First-principles data

Q: What does GGA-PBEsol give for Y₂Ir₃CoGa₄ in P4̄m2?
A: The average DOS within approximately ±0.4 eV of the Fermi level is 0.552 states/eV per atom.

Q: What does r²SCAN+D3(BJ)-ATM give for a neutral Si monovacancy (site 6 of 9) in ordered Ge₀.₅Si₄.₅C in Pmm2 (supercell of 48 atoms)?
A: The average DOS within approximately ±0.4 eV of the Fermi level is 0.092 states/eV per atom.

Q: What does GGA-PBEsol give for W3Mo8 in C2/m?
A: The average DOS within approximately ±0.4 eV of the Fermi level is 0.600 states/eV per atom.

Q: What does HSE give for a Cu substitutional on Ag (next to 5 Ag, 4 Au and 3 In) in Au₂Ag₃In₂ in C2/m (1 in every 12 substituted)?
A: The average DOS within approximately ±0.4 eV of the Fermi level is 0.222 states/eV per atom.